First-principles data

According to r2SCAN, Cu₈Rh (space group I4/mmm) has a Drude plasma energy of 5.9 eV, a root-mean-square Fermi velocity of 0.63 ×10⁶ m/s, a logarithmic moment ωln of the Eliashberg function of 17 meV, an α²F(ω)/ω-weighted RMS phonon energy of 20 meV, an electron-phonon coupling constant λ times mean square phonon energy of 53 meV² and an energy below which phonons contribute 50% of the EPC constant λ of 18 meV.